Simulation summary

ωB97M-V//ωB97X-D3(BJ) gives the gas-phase dissociation Ti(C5Me5)⁻ → Ti⁻ + C5Me5 (remark: not checked against measurements; a ground state's spin is unsure) a dissociation energy at 0 K of 3.64 eV.

r2SCAN+rVV10//rev-vdW-DF2 predicts that the reaction RhCp(CO)2(g) + AlI3(g) + 1/2 H2(g) → RhAl(s) + CpH(g) + 2 CO(g) + 3/2 I2(g) (remark: this method missed its lab check, putting depositions too far uphill) has a reaction energy (electronic) of 2.13 eV, a Gibbs reaction energy at 200 °C, all gases at 1 bar each of 0.85 eV, a Gibbs reaction energy at 300 °C, all gases at 1 bar each of 0.60 eV and a Gibbs reaction energy at 400 °C, all gases at 1 bar each of 0.35 eV.

LAK on r2SCAN geometries gives an O atom (bonded to 1 In, 1 Ga and 2 Zn at 1.84 to 2.33 Å) in a-InGaZnO (In:Ga:Zn = 2:1:2) (undefected host, quenched structure no. 4) (remark: such values missed their lab check; a learned potential made the glass) a C_Q (e²qQ/h) of ¹⁷O of -3.69 MHz.

CCSD(T) with measured sublimation enthalpies gives the reaction Rh(acac)(cod)(g) + 11/2 N2H4(g) → Rh(s) + 11 HCN(g) + 2 CO(g) + 15 H2(g) (acac: acetylacetonate, cod: 1,5-cyclooctadiene) an enthalpy of reaction at 298 K of 9.93 eV.

rev-vdW-DF2 gives BH3* on F-precovered Mo(110), 7.1 F nm⁻² (supercell area of 1.12 nm²) (remark: this method missed its lab check on clean surfaces; the layer rearranges into a higher form than its reference, and a lower one may exist) an adsorption energy ΔE_ads (exothermic negative) of -2.34 eV and a ΔE_ads relative to the clean surface (positive = weaker adsorption) of 0.63 eV.

CCSD(T)//ωB97X-D3(BJ) predicts that the reaction PCl2Br(g) → PCl2(g) + Br(g) (remark: not checked against measurements) has a bond dissociation energy D_0 of 2.56 eV.

r2SCAN+rVV10 predicts that polar orthorhombic (Pca21) Hf0.5Zr0.5O2 with Ce on 12.5% of the cation sites (fully relaxed at zero stress, one Hf14Zr14Ce4O64 special quasirandom structure, uniform switching path that exchanges the polar and spacer layers) (remark: this method missed its lab check; another path to the same state is lower; real films switch at far lower fields) has an intrinsic Ec from the steepest slope of the path (forward) of 14.2 MV/cm and an intrinsic coercive field for backward switching, from the steepest slope of the energy path of 13.1 MV/cm.

ωB97M-V without VV10//ωB97X-D3(BJ) predicts that gaseous AsOBr2 (name: dibromooxoarsenic) has a permanent dipole moment of 2.20 D.

r2SCAN ΔSCF on r2SCAN+rVV10 geometries predicts that an O atom (bonded to C, and to Hf of the surface; accepting an H bond from O) of intact adsorbed acetylacetone (enol) on a-HfO2 functionalized with OH at 6.7 groups/nm² (adsorption density 0.84 nm⁻²) (remark: not checked against measurements; one small patch, and a learned potential made the glass) has an O 1s binding energy shift relative to O bonded to C in gas-phase acetylacetone of -0.30 eV, an initial-state part of the O 1s shift (relative to O bonded to C in gaseous Hacac) of 1.02 eV and a final-state (screening) part of the O 1s shift (relative to O bonded to C in gaseous Hacac) of -1.32 eV.

ωB97M-V//ωB97X-D3(BJ) gives SnClBr2⁺ formation from gas-phase SnCl2Br2 (e⁻ + SnCl2Br2 → SnClBr2⁺ + Cl + 2e⁻) (remark: not checked against measurements) a reaction threshold energy from thermochemistry at 0 K of 11.89 eV.

r2SCAN on r2SCAN+rVV10 geometries predicts that the reaction B-O + HF → B-F + H-O of one molecule with one B-O bond in borophosphosilicate glass with a 3:2:14 molar ratio of boron to phosphorus to silicon (model composition Si28B6P4O75) (at one 1.35 Å bond selected for low product energy, attacked B coordinated by 3 O, leaving O by 1 B and 1 Si, B–O–Si angle 134°) (remark: barely checked against measurements; the glass is a bond-switching model; probably about 0.2 eV too low, to judge by coupled cluster on molecules; the attacked bond doesn't fully break) has an ETS (vs. free gas + empty glass) of 0.81 eV and a barrier to reaction from the molecule's energetically most favourable state beside the bond of 1.15 eV.

r2SCAN on r2SCAN+rVV10 geometries predicts that reacted XeF2 (split into Xe (on Ta) and 2 × F (on Ta)) on uncovered, distorted (100) face of TaN in its cubic phase (adsorption density 0.65 nm⁻²) (remark: the thin slab distorts; the surface is metastable, as it has a lower form; other products may be lower) has a work function Φ of the adsorbate/substrate system of 3.57 eV.

HSE06 predicts that V_O with added S near the a-SiO2/a-InGaZnO4 interface (model 2) (1.3 Å into the a-InGaZnO4 from interface 2) (remark: one site in one model; its depth differs with its charge) has a M_tot (spin) for charge state +4 of 0.00 μ_B, a nearest-neighbor distance of the S atom, to O, charge state +4 of 1.588 angstrom and an IAO charge on the sulfur atom (q = +4) of 0.88 e.

rev-vdW-DF2 gives cyclo[CCCHCHCH] adsorbed on Sc/Si-terminated ScSi(010) (axes c < a < b) a shortest interfacial C–Si bond, adsorbate C to surface Si of 2.07 angstrom, a shortest interfacial C–Sc bond, adsorbate C to surface Sc of 2.32 angstrom, a longest intra-adsorbate C-C bond length of 1.50 angstrom and a longest C-H bond length in the adsorbate of 1.10 angstrom.

rev-vdW-DF2//r2SCAN+rVV10 gives the reaction MoO2Cl2 → MoO2Cl* + Cl* at a full inhibitor layer of aniline (bound by aniline → C6H6N* + H*; 4.5 per nm²) on bare C54-TiSi2(001) (1.57 nm² cell) (remark: not checked against measurements; from a constrained structure, not a true saddle; the slab has a lower form; the top may be a constrained point on the way into the layer) a saddle-point energy relative to the isolated reactants of 0.58 eV.

r2SCAN+rVV10 gives an isolated slab with 2 metal-atom layers built from bulk P21/c ZrO2 in the (010) orientation (unpassivated) (remark: not checked against measurements; it may have no barrier to the lower form; only metastable) an effective co-ordination number of cation layer 1, counting inwards from the face whose vacuum level is higher of 5.0 and an effective co-ordination number of cation layer 2, counting inwards from the face whose vacuum level is higher of 4.8.

r2SCAN+rVV10 gives antimony cluster (n = 4) on a monolayer WS2 support (minimum-energy piled-up or vertical arrangement) a minimum Sb–Sb distance within the cluster of 2.82 angstrom, a shortest bond length to surface S of 3.81 angstrom, a net Bader charge of the cluster of 0.10 e, a μ_spin(cluster), Hirshfeld of 0.0 μ_B and a cluster/support interaction energy with the isolated cluster kept at its adsorbed geometry (positive for attraction) of 0.57 eV.

transition-state theory on rev-vdW-DF2//r2SCAN+rVV10 (no better than guessing on published processes) predicts that the initial uptake of pentakis(dimethylamido)tantalum after the inhibitor aniline (100 Pa; a full layer wherever it stays) on bare W(110) versus methylated amorphous SiO2 (SiOCH model) with 2.8 Si-CH3 per nm² and 1.4 OH per nm² (p_precursor = 10 Pa) (remark: this method missed its lab check on sticking probabilities; first steps on ideal surfaces, not a film's selectivity; one patch of a glass that a learned potential made; the slab may have a lower form; this approach missed its lab check on selectivity; uptake on SiOCH is rough; uptake on W(110) is rough) has a log10 of the relative uptake rate on W(110) versus SiOCH at 150 °C of -7.8, a log10 of the relative uptake rate on W(110) versus SiOCH at 250 °C of -8.2 and a log10 of the relative uptake rate on W(110) versus SiOCH at 350 °C of -8.4.

r2SCAN gives an In atom (bonded to 6 O; 3.78 Å from the defect) at an O vacancy (charge +2; the missing O was bonded to 2 In and 1 Ga; nearest metals In at 2.1 Å, Ga at 2.5 Å, In at 2.6 Å, In at 3.2 Å and In at 3.3 Å) in indium gallium oxide (amorphous, 1 In per 1 Ga) (remark: not checked against measurements; a learned potential made the glass; includes a lasting rearrangement of the glass; without the cell's charged background, about 0.2 eV higher per unit of positive charge; with the core hole its sign may differ) an initial-state ΔBE(In 1s) vs. the In mean in the defect-free film of -0.48 eV and an initial-state In 1s core-level binding energy shift relative to the same atom in the defect-free structure of -0.29 eV.

r2SCAN predicts that interstitial Ge in a-SiCN:H with 39 at.% H (q = 0 e, averaged over the simulation cells) (remark: the glass is a bond-switching model) has a Bader charge of germanium (Ge) at the saddle point of the diffusion hop of 0.54 e, a total magnetization at the diffusion saddle point of 0 μ_B, a shortest interatomic distance to Ge at the migration transition state of 1.74 angstrom and a distortion energy of the amorphous matrix at the saddle point for migration of 3.17 eV.

TASK on r2SCAN+rVV10 geometries predicts that a shorted capacitor of polar (Pca21) HfO2 (001) between Mo-ended MoN(0001) electrodes (8 cation planes thick, NiAs-type MoN strained to fit the film, abrupt single-domain model, polarization counted from cubic fluorite) (remark: the same calculation in r2SCAN+rVV10 missed its lab check; the electrode is strained by up to 5.7%; includes any change in the interface's bonding) has a change in the interfacial barrier EC − EF on ferroelectric switching (P away from minus toward the electrode) of -0.48 eV.

r2SCAN predicts that the bcc W(110) / 4 atomic planes of rock-salt TiN(001) / bcc W(110) junction (listed from the bottom up, matched at 15:12:15 surface cells, strained by up to 2.2%, each crystal's close-packed rows turned from the last one's by 8° then 8°) (remark: this method missed its lab check; an idealized interface) has a W_adh (TiN/upper W) of 2.38 J m-2.

HSE06 on r2SCAN+rVV10 geometries predicts that Al0.75Sc0.25N:Zn (layered hexagonal, planarity enforced, Zn = 12.5% of cations, compensating V_N = 4.17% of N sites) (no applied stress, one SQS realization with cell contents Al30Sc12Zn6N46) (remark: this method missed its lab check) has a theoretical electronic band gap (counting any defect levels) of 0.93 eV.

r2SCAN-D4//PBE0-D3(BJ) gives the gas-phase reaction cyclo[C(CO)CHCHCHCH] → cyclo[CCHCHCHCH] + CO (remark: not checked against measurements) an enthalpy of reaction at 298 K of 336.3 kJ mol⁻¹.